Crystal	Symmetry	System	Functional	Remark	Electron effective mass [electron masses]
YNbO₄	#13	-	EV93	-	2.06
MgPb7Se8	C2/m	-	r2SCAN	-	0.20
K₄CdBi₂	#166	-	r²SCAN+SOC	-	0.19
RbMgRhCl6	P312	-	PBEsol	doubtful	5.89
K₂PbSeTe	#11	-	PBEsol	-	0.36
NbCoGe	F-43m	-	HISS	-	1.07
CsRbPdSe₂	#44	-	r2SCAN	-	0.80
MgHfN₂	#156	-	PBEsol	doubtful	0.75
GaCl	#12	nanosheet, 1L	LDA	-	0.09
K₂SiH₆	#164	-	r²SCAN+D4	-	0.45
SrTcO₃	#12	-	BLYP	-	1.63
LiAgGa2S4	I-4	-	PBEsol	-	0.22
InAl₄Sb₅	#82	-	PBEsol	doubtful	0.16
Cd₅SeTe₄	#44	-	PBEsol+D3	-	0.05
Mg₃S₂Se	#8	-	HSEsol	-	0.24
K₂Li₄SbAs	#25	-	PBEsol	-	0.23
In₄Hf₃O₁₂	#1	-	MVS	-	0.35
CaPdO3	P6322	-	PBEsol	doubtful	2.06
Cs₃RbTe₂Cl₈Br₄	#115	-	PBEsol	-	0.51
Ba₂MgP₂	#36	-	PBEsol	-	0.44
La₄Y₃AlO₁₂	#2	-	PBEsol	doubtful	2.56
HfSnO4	Pnc2	-	HSE06	-	0.43
Mg₂Ga₂S₅	#164	nanosheet, 1L	r²SCAN+D3(BJ)	-	0.21
PH₄Br	#129	nanosheet, 2-layer slab	HISS	-	0.75